First-principles data

We ran HSE06 on a (001) film of Fe4Al3 (about 10 Å thick ({100} on the underlying cubic axes), with Si for the outermost Al) and found that its theoretical bandgap is 0.00 eV. When a (001) slab of LiCrGe₂O₆ in C2/c, monoclinic (10.2 Å thin film) is calculated with PBEsol, the theoretical bandgap is 0.38 eV. When a sheet of PbMn₂Br₆ in C2/m, monoclinic (1-layer) is calculated with r2SCAN+rVV10 (remark: doubtful: it includes the strain energy of another functional's geometry), the ΔHf is -1.30 eV/atom. When La₂YCu₃O₆ in C2/m, monoclinic is calculated with LDA, the hole effective mass mh* harmonically averaged over directions is 1.711 m_0. We ran r2SCAN on a neutral carbon monovacancy (site 1 of 3) in Ti₅Nb₃C₄ in Cm, monoclinic (24-atom cell, μi = μi(pure element)) and found that its ΔEf is 2.86 eV. When a (010) slab of Ag₂SiTe₃ in Cc, monoclinic (19.9 Å thin film) is calculated with HSE06, the surface formation energy is 0.26 J/m^2. We ran HSE06+D3 on SrTl2O2 in R-3m and found that its theoretical lowest direct band-gap energy E_dir is 2.632 eV. We ran HISS on a sheet of HfTiPt₂Se₈ in C2, monoclinic (1-layer) (remark: doubtful: the result may have an error that comes from the set-up or the analysis) and found that its electron affinity is 4.52 eV. When BaTa₂Se₅S in Cm, monoclinic is calculated with PBEsol, the mean atomic volume is 29.0 A^3/atom. When a (001) film of ZrTiSn (about 8 Å thick (on the ordered crystal's own axes), with Si for the outermost Sn) is calculated with PBEsol+SOC, the workfunction is 3.58 eV. When a (010) slab of BeHg₄Te₅ in Cm, monoclinic (4.5 Å thin film) is calculated with HSE06, the theoretical bandgap is 2.19 eV. We ran r2SCAN on mercury replacing copper in Cu₂ZnSiS₄ (copper zinc silicon sulfide) in Pmn2₁, orthorhombic (1-in-8 replacement) (remark: doubtful: the result may have an error that comes from the set-up or the analysis) and found that its average distance from the dopant site to its 4 nearest neighbors is 2.666 angstrom. When titanium replacing zinc in stannite-type CZGS (1-in-5 replacement) is calculated with HISS, the theoretical electronic gap between occupied and empty levels is 1.484 eV. We ran LDA on a (101̄0) slab of PdNiIn₃ in P3̄m1, trigonal (7.7 Å thin film) and found that its density of states N(E) averaged over approximately EF ± 0.2 eV is 0.456 states/eV per atom. When IrCo₃Ag₃Cu in P4̄m2, tetragonal is calculated with PBEsol, the lattice constant a is 3.853 angstrom and the unit-cell parameter c is 7.219 angstrom. When BaAuSbSe₃ in P2₁/m, monoclinic is calculated with PET-MAD-S 1.6 (machine-learned potential), the bulk modulus B is 36 GPa. When a neutral sulfur monovacancy in Ag₂Ti₂HfS₆ in P3̄1m, trigonal (33 atoms per supercell) is calculated with r2SCAN, the density of states N(E) averaged over approximately EF ± 0.4 eV is 0.540 states/eV per atom. We ran r2SCAN on aluminum replacing cobalt (site 1 of 2) in kotoite-type Co₃B₂O₆ (1-in-12 replacement) (remark: not the ground state) and found that its theoretical electronic gap between occupied and empty levels is 0.188 eV. When a (001) film of InSn2 (about 7 Å thick, with Sb for the outermost Sn) is calculated with sX-LDA, the theoretical bandgap is 0.00 eV. When Cd substituting for Ag in SrAgCuSi2 in I-4m2 (1 in 5) is calculated with r2SCAN, the substitution energy E_sub is 0.11 eV. We ran AM05 on lead replacing arsenic (3-fold site) in As₃Se₂ in R3̄m, rhombohedral (1-in-21 replacement) and found that its density of states N(E) averaged over approximately EF ± 0.4 eV is 0.306 states/eV per atom. We ran HSE06 on indium replacing aluminum in ordered Ga₀.₇₅Al₀.₂₅Sb in C222₁, orthorhombic (1-in-4 replacement) and found that its theoretical max. energy gap near EF is 0.905 eV and its theoretical electronic gap between occupied and empty levels is 0.905 eV. We ran r2SCAN on IrRh2Pt in P4/mmm and found that its lattice constant a is 2.713 angstrom and its unit-cell parameter c is 7.729 angstrom. We ran MACE-MPA-0 (machine-learned potential) on a (100) slab of ordered ZnS₀.₈Se₀.₂ in I4̄m2, tetragonal (7.7 Å thin film) and found that its surface formation energy is 0.40 J/m^2. When phosphorus replacing sulfur (next to 1 Mg and 3 Y) in Mg₂Y₃CrS₈ in R3̄m, rhombohedral (1-in-16 replacement) is calculated with r2SCAN, the lattice constant a is 7.741 angstrom, the unit-cell parameter c is 18.88 angstrom, the average distance from the dopant site to its 4 nearest neighbors is 2.674 angstrom and the ΔV/V (per-atom volumes) is 0.475 %. We ran PBEsol on RbGaBr6 in P1 and found that its bulk modulus B is 5 GPa. We ran optB88-vdW on La₄AgGa in P4/mcc, tetragonal and found that its density of states N(E) averaged over approximately EF ± 0.4 eV is 1.367 states/eV per atom. When Ga substituting for Fe in FeZnSn2O6 in R3 (1 in 4) is calculated with r2SCAN (remark: doubtful: the cells may differ in a second way, such as a distortion that only some of them made, so their differences needn't come from the stated change), the lattice constant a is 5.328 angstrom, the unit-cell parameter c is 14.07 angstrom and the ΔV/V (per-atom volumes) is -0.015 %. When a (112̄0) slab of Pd₃Ge₄ in R3̄m, rhombohedral (7.9 Å thin film) is calculated with HSE06 (remark: doubtful: it includes the strain energy of another functional's geometry), the surface formation energy is 0.95 J/m^2. We ran HSE06 on a (112̄0) slab of SrHgPb in P6₃mc, hexagonal (10.0 Å thin film) (remark: doubtful: it includes the strain energy of another functional's geometry) and found that its surface formation energy is 0.59 J/m^2. When Cs₄RuO₄ in I4/m, tetragonal is calculated with r2SCAN+D3(BJ)-ATM (remark: not the ground state), the net magnetic moment μ is 0.22 Bohr magnetons per atom. We ran r2SCAN on Cu₂CdSnSTe₃ in Cm, monoclinic and found that its lattice constant a is 8.594 angstrom, its cell length b is 8.616 angstrom and its unit-cell parameter c is 7.339 angstrom.